PET-OMat-S (machine-learned potential) predicts that NbO8Ru2W (space group P2/m) (-0.8% (100) biaxial strain) (remark: doubtful: it relaxed to a cell whose proportions differ from the given one's by over 8%) has an average volume per atom of 11.5 Å3/atom.

PBE+U gives Ag2F5Mn (space group C2/c) a magnetic moment of 0.00 μB/atom.

DFT-PBEsol predicts that ordered In0.75Ga0.25N (space group P-43m) has an average volume per atom of 14.4 Å3/atom.

DFT-PBEsol gives ordered Hg0.4Cd0.6S0.8Se0.2 (space group R3m) a mass density of 6.093 g/cc, a mean nearest-neighbour distance of 2.546 Å, an a-axis length of 4.178 Å, a unit-cell edge length c of 51.15 Å and a mean distance between the cadmium site and the 4 closest atoms of 2.547 Å.

vdW-DF-cx gives zincblende Sn0.5Ge0.5 an average volume per atom of 29.6 Å3/atom.

Stillinger-Weber (force field) predicts that Cd5S5SeZn (space group P2) (+3% [001] uniaxial strain, lateral dimensions fixed) has a strain energy per atom of 7.236 meV/atom and a uniaxial stress σ (positive in tension) of 3.128 GPa.

DFT-r2SCAN predicts that Al3C5Hf3 (space group P6_3/mmc) (-1% (10-10) biaxial strain) has an average volume per atom of 11.6 Å3/atom.

DFT (LDA) gives BaFe2S4 (space group P6_322) (+2% uniaxial strain parallel to [11-20]) a magnetic moment of 0.00 μB/atom.